* HfZrO4 in P-4m2, under 5 GPa: WC calculated band gap 4.18 eV
* TiSi3O8 in Cmmm, -0.8% biaxial strain in the (100) plane: PET-OMAD-S (machine-learned potential) atomic volume 8.4 Å³/atom